Computed values

| Formula | Space group | Case | Functional | Remark | Result |
|---|---|---|---|---|---|
| HfO2 | Pca21, No. 29 | tantalum substituting for hafnium complexed with nitrogen substituting for oxygen (TaHf–NO), charge +1, spin 1/2, on the O site with 3 Hf at a mean 2.10 Å, about C1 symmetry, nucleus: O with 1 Ta at 2.14 Å and 3 Hf at 2.16 to 2.28 Å, 2.63 Å from the atom with the most spin | HSE06 hybrid DFT | the electron may be partly the host's own | net p spin on the atom (in its PAW sphere) 0.035 electrons |
| quartz (O2Si) | P3221, No. 154 | zirconium substituting for silicon complexed with tin substituting for silicon (ZrSi–SnSi), charge +1, spin 1/2, about C1 symmetry, nucleus: O with 1 Sn at 2.01 Å and 1 Zr at 2.33 Å, with the most spin | HSE06 hybrid DFT | - | principal ¹⁷O hyperfine value (smallest in size) 89.2 MHz; principal ¹⁷O hyperfine value (middle in size) 95.3 MHz; principal ¹⁷O hyperfine value (largest in size) -312 MHz; core-polarization part of the isotropic ¹⁷O hyperfine coupling 117 MHz |
| Cr_1 on clean InAs(110) | - | - | rev-vdW-DF2 | the same calculation in r2SCAN+rVV10 missed its lab check on barriers; the adatom is metastable, as it's lower once it enters or rearranges the surface; it may sink or react before it hops; it lies within the top layers, so is no ordinary adatom; the saddle lies beneath the surface | hopping diffusion barrier in the second easiest direction 0.436 eV |
| hydroxylated α-Al2O3(0001) with 5.1 terminal and 5.1 bridging OH per nm² | - | etch step *Al + *OH + HCl(g) → *Al-Cl + H2O(g) (HCl turning OH into H2O), cell area 1.37 nm² | r²SCAN+rVV10 | not checked against measurements | reaction energy (from the separated reactants to the separated products) -0.33 eV; reaction energy (from the separated reactants to the adsorbed products, before desorption) -1.20 eV; desorption energy of the gaseous product 0.87 eV |
| Ge(100)-(2×1):H with one H per dimer atom | - | etch step (*Ge)Ge(OH)3 + H2O(g) + NH3(g) → *GeH + Ge(OH)4(g) + NH3(g) (H2O breaking the last Ge-Ge back bond, with NH3 as the proton's relay; once the site has reacted with 2 H2O), cell area 1.28 nm² | rev-vdW-DF2//r²SCAN+rVV10 | not checked against measurements | co-adsorption energy of both molecules before reaction (negative if bound) -1.04 eV |
| β-Ga2O3 | C2/m, No. 12 | zinc substituting for gallium complexed with chlorine substituting for oxygen (ZnGa–ClO), charge +1, spin 1/2, on the Ga site with 4 O at a mean 1.84 Å and the O site with 3 Ga at a mean 1.91 Å, about C1 symmetry, nucleus: Ga with 4 O at 1.82 to 1.90 Å, 1.9 Å from the atom with the most spin | PBEsol on HSE06 geometries | the isotropic part lacks core polarization | isotropic ⁶⁹Ga hyperfine coupling a -45.8 MHz; axial ⁶⁹Ga hyperfine coupling b (A∥ = a + 2b) -1.19 MHz |
| amorphous In-Ga-O with In:Ga = 1:1 | - | In atom (bonded to 6 O; 3.88 Å from the defect) at an O vacancy (charge 0; the missing O was bonded to 1 In and 2 Ga; nearest metals In at 1.5 Å, Ga at 1.8 Å, Ga at 2.5 Å, Ga at 3.0 Å and Ga at 3.6 Å) | r2SCAN meta-GGA | not checked against measurements; a learned potential made the glass; with the core hole its sign may differ | initial-state In 1s binding-energy shift (relative to its element's mean in the defect-free film) 0.25 eV; initial-state In 1s binding-energy shift (relative to the same atom without the defect) 0.27 eV |
| clean (001) face of TiSi2 in the C54 structure | - | surface Ti atom (bonded to 8 Si, and to Br and Ti of the adsorbate; level with the adsorbate-free surface's top heavy atom; one of 2 alike) beside intact adsorbed TiBr4, adsorbed at a surface density of 0.64 × 10¹⁴ per cm² | r²SCAN ΔSCF on r²SCAN+rVV10 geometries | its lab check passed, but had no case like this; the thin slab distorts; the surface is metastable, as it has a lower form; partly dissociated, with a bond stretched by over 18% | core-level Ti 2p3/2 binding-energy shift (relative to the substrate's own line) 0.60 eV; initial-state part of the Ti 2p3/2 shift (relative to the substrate's own line) 0.90 eV; final-state (screening) part of the Ti 2p3/2 shift (relative to the substrate's own line) -0.30 eV |
| an O vacancy near the interface of Al2O3 on Ga-terminated GaAs(001) | - | 5.9 Å into the amorphous Al2O3 from interface 2, the lower cation-terminated (001) face of GaAs against Al2O3, at a site bonded to 3 Al, Fermi level at the VBM of GaAs, against O2 molecules | r2SCAN meta-GGA | one site in one model; not checked against measurements | formation energy (charge +1) 5.79 eV; formation energy (charge 0) 6.50 eV |
| Si3H8* → SiH3SiHSiH3* + H* on Si-terminated IrSi(011) (b < a < c) with 5.1 F nm⁻² preadsorbed | - | supercell area of 1.57 nm² | harmonic transition-state theory on optB88-vdW//rev-vdW-DF2 | the same calculation in rev-vdW-DF2 missed its lab check on clean surfaces' barriers; any barrier to entering the layer is left out; the saddle is mainly another motion than the bond's breaking | log10 of the reaction probability per collision from the gas (300 °C, if the layer doesn't block it) 0.0 |
| cubic SrTiO3 (Pm-3m) with Sb on 3.7% of the Ti sites (6.2×10²⁰ cm⁻³) | - | periodic array of neutral dopants, at the undoped r2SCAN lattice, no spin-orbit coupling | TASK on r²SCAN geometries | not checked against measurements; forms that distort the whole host were lower | number of free electrons per dopant 1 |
| bare Ir(111) | - | ordered monolayer of the amine C18H39N (R-NH2 → RNH2*, R = octadecyl), 3.93 molecules per nm², 1 per cell | rev-vdW-DF2 | this kind of calculation missed its lab check | monolayer thickness (from the uncoated surface's top atom to the molecules', not counting H) 17.8 Å |